Rb4AlIn3Bi4H4 (P3m1, no. 156) by LAK (remark: doubtful: it includes the strain energy of another functional's geometry) -> ΔH_mix relative to RbInBiH (P3m1) and RbAlBiH (P3m1) 2.087 meV atom⁻¹